Calculated properties

* NbTiO4 (Cmmm), (010) surface, 3.4 Å film: PBE density of states within about 0.2 eV of the Fermi level 0.499 states/eV per atom